DFT results

the Cs3Cl2Br (10-10) surface [No. 164] (12.8 Å slab) was studied in HISS, where its EA equals 1.46 eV.
Sn substituting for Al in CuAlSTe [I212121] (1 in 8) was studied in DFT-PBEsol, where its energy of substitution equals 1.73 eV.
the Sc4IrCu2In (11-20) surface [No. 166] (9.3 Å slab) was studied in DFT-HSE06, where its DOS within ~0.2 eV of EF equals 0.617 states/eV per atom.
Within DFT-HSE06, Ga5N3As2 [No. 5] is found to have a cell volume per atom of 15.1 Å^3/atom.
the BaNi2Ga2 (100) surface [No. 139] (4.2 Å slab) was studied in DFT-r2SCAN, where its avg. NN distance rNN equals 2.543 angstrom, its geometric slab thickness excluding atomic radii equals 3.138 angstrom and its minimum atomic pair distance r_min equals 2.392 angstrom.
Within MACE-MPA-0 (machine-learned potential), Fe incorporated on the Ni sublattice (FeNi) in Y2NiGe3 [No. 191] (1-in-4 replacement) is found to have an energy of substitution of 1.02 eV.
Within AM05, Sc3Au3ZnSn2 [No. 38] is found to have a DOS within ~0.4 eV of EF of 0.457 states/eV per atom.
A neutral Sb-on-Te antisite (site 5 of 9) in InSb5Te9 [P1] (30-atom cell, from the pure elements) was studied in optPBE-vdW (remark: doubtful: it includes the strain energy of another functional's geometry), where its E_f equals 0.77 eV.